Calculated properties

We ran r²SCAN on an O atom (bonded to 2 In and 1 Ga at 1.85 to 2.19 Å) in low-density amorphous InGaZnO4 (5.53 g/cm³) (defect-free, melt-quenched sample 6) (remark: such values missed their lab check; a learned potential made the glass) and found that its nuclear quadrupole coupling constant C_Q of ¹⁷O is 4.20 MHz and its η_Q is 0.56.